Computed values

LDA run on copper indium telluride (CuInTe₂) (R3m), neutral Cuᵢ, 28-atom simulation cell finished: N(E) within ~0.4 eV of E_F = 0.201 states/eV per atom
GGA-PBEsol run on Ag₃Au₃In₂(11-20) (P3m1), 7.4 Å thick film finished: N(E) within ~0.2 eV of E_F = 0.311 states/eV per atom
HSE run on KBr2 (C2/m), (010) surface, 4.9 Å film finished: calculated band gap = 3.52 eV
WC run on CaCu4Zn4 (I4/m), (101) surface, 7.6 Å film (remark: doubtful) finished: N(E) within ~0.2 eV of E_F = 0.429 states/eV per atom
HSE run on Ba₂O₆SrTa (C2/m) (remark: doubtful: it includes the strain energy of another functional's geometry) finished: formation energy = -2.72 eV atom⁻¹
GGA-PBEsol run on AlV₅ (Cmmm) finished: bulk modulus = 179 GPa
GGA-PBEsol run on AgF₄NaO₄V₂ (P2/c), neutral Vac_Ag, 48-atom simulation cell finished: M_tot per cell = 1 μ_B, maximum local spin moment = 0.196 μ_B
GGA-PBEsol run on Pt2Al3 (P-3m1), As substituting for Pt, 1 in 18 finished: N(E) within ~0.4 eV of E_F = 0.232 states/eV per atom
GGA-PBEsol run on Co₄Pd(10-10) (P-3m1), 8.8 Å thick film finished: N(E) within ~0.2 eV of E_F = 1.001 states/eV per atom, spin polarisation of the electronic states near the Fermi level = -70.01 %, maximum local spin moment = 1.899 μ_B
HSE run on Y₂Zn₃Zr(10-10) (P-3m1), 12.6 Å thick film finished: N(E) within ~0.2 eV of E_F = 0.676 states/eV per atom
MACE-MPA-0 (machine-learned potential) run on ordered Sc₂In₀.₅Al₀.₅ (P-6m2) finished: isotropic shear modulus μ (Hill approximation) = 47.14 GPa, VRH-averaged elastic modulus E = 114.9 GPa, elastic tensor component C11 = 128.0 GPa, elastic tensor component C12 = 45.45 GPa, elastic tensor component C13 = 32.51 GPa, elastic tensor component C33 = 136.2 GPa
mBEEF run on chalcopyrite-type CuN₂P finished: calculated width of the largest electronic gap close to E_F = 2.218 eV, calculated energy gap between occupied and unoccupied states = 2.218 eV
r²SCAN run on SSe₂Te₂Zn₅ (P1), P_Te (site 2 of 2), 25% P doping finished: a = 5.729 angstrom, lattice parameter b = 6.976 angstrom, c-axis lattice parameter = 7.008 angstrom, average nearest-neighbor distance at the 4-coordinate dopant site = 2.318 angstrom, ΔV_atom/V_atom = -3.675 %
r2SCAN+rVV10 run on PdSe₃Si (C2/m) finished: average distance d_avg from Si to the 4 nearest atoms = 2.295 angstrom
HSE run on CuO₆PtSr₃ (C2/c), Sb_Pt, substituted fraction x = 1/4 (remark: not the ground state; doubtful) finished: calculated width of the largest electronic gap close to E_F = 1.907 eV
r2SCAN+rVV10 run on WCo4Al (P-3m1), (10-10) surface, 4.0 Å film finished: magnetization M = 1.23 μB/atom
PET-OMat-S (machine-learned potential) run on IrRuCo2Ni4Al8 (Fmm2) finished: bulk modulus = 172 GPa
GGA-PBEsol run on GaOSc₂Y (Cmcm) finished: polycrystalline longitudinal elastic wave velocity v_l = 5.987 km s⁻¹, polycrystalline transverse sound velocity = 3.551 km s⁻¹, Debye characteristic temperature from elastic data = 451.2 K
HSE run on CuGaSe₃Zn (Cm) finished: calculated direct gap E_g,dir = 1.157 eV
GAM run on cadmium hexafluorozirconate (CdZrF₆) (Fm-3m), (001) slab, 4.2 Å thick film (remark: doubtful: it includes the strain energy of another functional's geometry) finished: specific surface energy = 0.33 J/m²
GGA-PBEsol run on Cr₅Fe₃ (Cmmm) finished: bulk modulus = 255 GPa
GGA-PBEsol run on Au₆CaZn₆ (P6/mmm) finished: a = 5.228 angstrom, c-axis lattice parameter = 8.944 angstrom
r²SCAN run on Cd₄STe₄Zn (Cm), Br_Te (site 2 of 4), substituted fraction x = 1/12 finished: a = 7.863 angstrom, lattice parameter b = 4.481 angstrom, c-axis lattice parameter = 18.49 angstrom, average nearest-neighbor distance at the 4-coordinate dopant site = 3.013 angstrom, ΔV_atom/V_atom = 1.445 %
r²SCAN run on AsScTe, thin (010)-oriented layer, around 8 Å in thickness, indices relative to the ordered structure's axes, outermost As exchanged for Bi finished: N(E) within ~0.2 eV of E_F = 0.764 states/eV per atom
LDA run on Ge3C2 (Imm2), (110) surface, 8.1 Å film finished: conduction band minimum below the vacuum level = 4.69 eV
r2SCAN+D3(BJ) run on zinc metasilicate (ZnSiO₃) (Pnma) finished: formation energy = -2.31 eV atom⁻¹ [observed: ZnSiO3 (phase not stated): formation enthalpy -306.95 kcal/mol (298 K)]
r2SCAN+D3(BJ) run on Hf3AuCu2Zn3 (P31m), neutral Zn vacancy, 27-atom cell, from the pure elements finished: formation energy = 2.23 eV
revTPSS run on Hf₂S₃Se₅Sn₂ (P3m1), neutral Hfᵢ, 36-atom cell, chemical potentials of the pure elements (remark: doubtful: it includes the strain energy of another functional's geometry) finished: formation energy = -2.50 eV
PET-OMat-S (machine-learned potential) run on chalcopyrite AIS (I-42d), Ti_In, substituted fraction x = 1/10 finished: substitution energy E_sub = -1.42 eV
r²SCAN run on BBaRh (P4/nmm) finished: N(E) within ~0.2 eV of E_F = 0.521 states/eV per atom
HSEsol run on BiCs₂F₆ (Fm-3m) finished: calculated band gap = 0.00 eV
HSE12s run on B₂NiW₂ (Immm) finished: calculated band gap = 0.00 eV